Cu₂In₂SiGeSe₈ [C2] by GGA-PBEsol => effective mass of electrons 0.13 mₑ
K₂NaYCl₆ [R3̄] by r²SCAN (remark: doubtful) => effective mass of electrons 2.03 mₑ
Pb₂CdSeTe₂ [P3m1] by HSE (remark: doubtful) => effective mass of electrons 0.20 mₑ
MgNbRuAl [F4̄3m] by r²SCAN => effective mass of electrons 0.32 mₑ
BaMgBiF [P4/nmm] by HSE => effective mass of electrons 0.32 mₑ
AgSbS₂ [Pnma] by r²SCAN => effective mass of electrons 0.37 mₑ
W2Mo3S6Se4 [Cm] by rev-vdW-DF2 (remark: doubtful) => effective mass of electrons 0.63 mₑ
Cs₂PbZn₂S₄ [C2/m] by GGA-PBEsol => effective mass of electrons 0.47 mₑ
RbNaCdSe2 [Cccm] by mTASK => effective mass of electrons 0.39 mₑ
MgPb₄Se₅ [C2/m] by GGA-PBEsol => effective mass of electrons 0.19 mₑ
ordered AlP₀.₂Sb₀.₈ [R3m] by GGA-PBEsol (remark: doubtful: the gap is so narrow that the bands may be inverted) => effective mass of electrons 0.14 mₑ
CsRb2MgBr5 [Immm] by HSE => effective mass of electrons 0.36 mₑ
Sn₃S₄Se₂ [R3], two-dimensional (2D) nanosheet, 3-layer stack by MS-PBEl => effective mass of electrons 0.37 mₑ
Cs₄Rb₄Te₃Se [I4mm] by r²SCAN => effective mass of electrons 0.33 mₑ
Cu₂ZrS₃ [P2₁/m] by r²SCAN+D3(BJ)-ATM+SOC => effective mass of electrons 0.77 mₑ
K₂CdSnS₄ [C2] by HSE => effective mass of electrons 0.35 mₑ